{"formula": "Cl8KPu2Sn", "sg": "P2/m", "xc": "r²SCAN+U", "volume [Å³ per atom]": 32}
{"formula": "Sc2Pd5Zn", "sg": "Pbam", "xc": "r2SCAN meta-GGA", "volume [Å³ per atom]": 16}
{"formula": "(NH4)(N3)", "sg": "Pmna", "xc": "r²SCAN+rVV10", "volume [Å³ per atom]": 9}
{"formula": "CdIrCl6", "sg": "C2", "xc": "r²SCAN+rVV10", "volume [Å³ per atom]": 24}
{"formula": "FeNi2Y", "sg": "P63/mmc", "xc": "r2SCAN meta-GGA", "volume [Å³ per atom]": 16}
{"formula": "MnTe4Ti", "sg": "P2/m", "xc": "r²SCAN+rVV10", "volume [Å³ per atom]": 28}
{"formula": "Bi2La6Sb3Se", "sg": "C2/m", "xc": "r²SCAN+rVV10", "volume [Å³ per atom]": 34}
{"formula": "Br6KOs", "sg": "R-3m", "xc": "r²SCAN+rVV10", "volume [Å³ per atom]": 31}
{"formula": "InLa2Pt2", "sg": "P4/mbm", "xc": "r2SCAN meta-GGA", "volume [Å³ per atom]": 25}
{"formula": "NpO6Rb2Sr2", "sg": "C2/m", "xc": "r2SCAN meta-GGA", "volume [Å³ per atom]": 20}
{"formula": "CdIn2Po4", "sg": "I-4", "xc": "r²SCAN+rVV10", "volume [Å³ per atom]": 38}
{"formula": "Co4Ge6Ti", "sg": "I-42m", "xc": "r2SCAN meta-GGA", "volume [Å³ per atom]": 14}
{"formula": "Ca2Ga3Ni4Sn", "sg": "P-4m2", "xc": "r2SCAN meta-GGA", "volume [Å³ per atom]": 17}
{"formula": "I3Sc2", "sg": "C2/m", "xc": "r²SCAN+rVV10", "volume [Å³ per atom]": 34}
{"formula": "BaCa3Rh", "sg": "Imm2", "xc": "r2SCAN meta-GGA", "volume [Å³ per atom]": 37}
{"formula": "Pt2RhV", "sg": "Ama2", "xc": "r2SCAN meta-GGA", "volume [Å³ per atom]": 14}
{"formula": "CoMn2V", "sg": "P4/mmm", "xc": "r2SCAN meta-GGA", "volume [Å³ per atom]": 12}
{"formula": "Cr2CuPd8", "sg": "C2/m", "xc": "r2SCAN meta-GGA", "volume [Å³ per atom]": 14}
{"formula": "Ni2PtRh", "sg": "P4/mmm", "xc": "r2SCAN meta-GGA", "volume [Å³ per atom]": 13}
{"formula": "Mg4SnZn", "sg": "R-3m", "xc": "r2SCAN meta-GGA", "volume [Å³ per atom]": 24}
{"formula": "Sr2CuAu2", "sg": "C2/m", "xc": "r2SCAN meta-GGA", "volume [Å³ per atom]": 26}
{"formula": "CuP3Pt4Y2", "sg": "P-4m2", "xc": "r2SCAN meta-GGA", "volume [Å³ per atom]": 17}
{"formula": "Co2SbTe", "sg": "P-6m2", "xc": "r2SCAN meta-GGA", "volume [Å³ per atom]": 18}
{"formula": "Al2Pt8Zn", "sg": "C2/m", "xc": "r2SCAN meta-GGA", "volume [Å³ per atom]": 15}